Simulation summary

At the r2SCAN level, scheelite-type PbWO4 [I41/a] shows a crystallographic density Dx of 8.36 g/cm3, an E_hull (compound itself excluded from the hull) of -66 meV/atom and a cohesive energy (E_coh) of 5.78 eV atom⁻¹. As measured, PbWO4 (I41/a) has a density of 8.12 g/cm³ (stolzite).
At the r²SCAN+U level, Mn2OF2 [Pna21] shows a crystallographic density Dx of 4.40 g/cm3 and an E_hull (compound itself excluded from the hull) of 46 meV/atom.
At the r²SCAN+U level, MnTiF7 [Imma] shows a crystallographic density Dx of 3.01 g/cm3 and an E_hull (compound itself excluded from the hull) of 69 meV/atom.
According to r²SCAN+rVV10, TlSnCl2F [Imm2] has a crystallographic density Dx of 5.43 g/cm3, an E_hull (compound itself excluded from the hull) of 24 meV/atom and a cohesive energy (E_coh) of 3.44 eV atom⁻¹.
At the r2SCAN level, LiMgMnTe3 [Cm] shows a crystallographic density Dx of 4.10 g/cm3, an E_hull (compound itself excluded from the hull) of 120 meV/atom, a cohesive energy (E_coh) of 2.95 eV atom⁻¹ and a N(EF) of 0.40 per eV per atom.
According to r2SCAN, Sr2Pd [Fm-3m] has a crystallographic density Dx of 4.52 g/cm3, a cohesive energy (E_coh) of 2.99 eV atom⁻¹ and a N(EF) of 0.20 per eV per atom.
At the PBE level, CuCo3O6 [R3] shows a crystallographic density Dx of 6.23 g/cm3, an E_hull (compound itself excluded from the hull) of 55 meV/atom, a cohesive energy (E_coh) of 4.63 eV atom⁻¹ and a N(EF) of 0.14 per eV per atom.
According to PBE, Mn5NiGa3 [C2/m] has a crystallographic density Dx of 7.75 g/cm3, an E_hull (compound itself excluded from the hull) of 65 meV/atom, a cohesive energy (E_coh) of 3.67 eV atom⁻¹ and a N(EF) of 0.80 per eV per atom.